Calculated properties

r2SCAN+rVV10 gives the TiN/o-Hf0.5Zr0.5O2/TiN stack in short circuit ((001)-oriented Pca2_1 film, Ti-terminated (111) electrodes) (8 cation planes thick, ordered alloy, rock-salt TiN strained to fit the film, abrupt single-domain model, polarization counted from cubic fluorite, with 1/2 N added for each outermost cation at its top interface, polarized away from the top interface, at the interface that the polarization points toward) (remark: not checked against measurements; the film became distorted at an interface; the film reconstructed here) an areal density of O(film)–Ti(electrode) contacts of 22.7 per nm², a shortest distance from a film oxygen atom to an electrode titanium atom of 2.08 Å, a mean separation of film O and electrode Ti atoms in contact across the interface of 2.18 Å, an areal density of Hf(film)–Ti(electrode) contacts of 12.6 per nm², a shortest distance from a film hafnium atom to an electrode titanium atom of 2.87 Å and a mean separation of film Hf and electrode Ti atoms in contact across the interface of 3.27 Å.
r2SCAN+rVV10 predicts that a TiN(001)/P4mm-PbTiO3(001)/TiN(001) capacitor under short-circuit boundary conditions (17 cation planes thick, ending in TiO2, rock-salt TiN strained to fit the film, abrupt single-domain model, at the interface that the polarization points toward) (remark: not checked against measurements; the electrode is strained by up to 8.1%) has an areal density of O(film)–Ti(electrode) contacts of 13.3 per nm², a shortest distance from a film oxygen atom to an electrode titanium atom of 2.04 Å, a mean separation of film O and electrode Ti atoms in contact across the interface of 2.04 Å, an areal density of Ti(film)–N(electrode) contacts of 6.6 per nm², a shortest distance from a film titanium atom to an electrode nitrogen atom of 2.09 Å and a mean separation of film Ti and electrode N atoms in contact across the interface of 2.09 Å.
r2SCAN+rVV10 gives a shorted metal-ferroelectric-metal structure of Pca2_1 Hf0.5Zr0.5O2(111) with Ti(0001) as top and bottom electrodes (6 cation planes thick, ordered alloy, hcp Ti strained to fit the film, abrupt single-domain model, polarization counted from cubic fluorite, at the interface that the polarization points away from) (remark: not checked against measurements; the electrode is strained by up to 7.9%; an electrode reconstructed) an areal density of O(film)–Ti(electrode) contacts of 15.5 per nm², a shortest distance from a film oxygen atom to an electrode titanium atom of 1.94 Å, a mean separation of film O and electrode Ti atoms in contact across the interface of 2.06 Å, an areal density of Zr(film)–Ti(electrode) contacts of 17.7 per nm², a shortest distance from a film zirconium atom to an electrode titanium atom of 3.02 Å and a mean separation of film Zr and electrode Ti atoms in contact across the interface of 3.36 Å.
r2SCAN+rVV10 gives a TiN(001)/P4mm-KNbO3(001)/TiN(001) capacitor under short-circuit boundary conditions (17 cation planes thick, ending in KO, rock-salt TiN strained to fit the film, abrupt single-domain model, polarity named as it started, at the interface that the polarization points toward) (remark: not checked against measurements; the electrode is strained by up to 6.0%; the film lost most of its polarization as it relaxed) an areal density of O(film)–Ti(electrode) contacts of 6.3 per nm², a shortest distance from a film oxygen atom to an electrode titanium atom of 1.76 Å, a mean separation of film O and electrode Ti atoms in contact across the interface of 1.76 Å, an areal density of K(film)–Ti(electrode) contacts of 31.7 per nm², a shortest distance from a film potassium atom to an electrode titanium atom of 3.03 Å and a mean separation of film K and electrode Ti atoms in contact across the interface of 3.43 Å.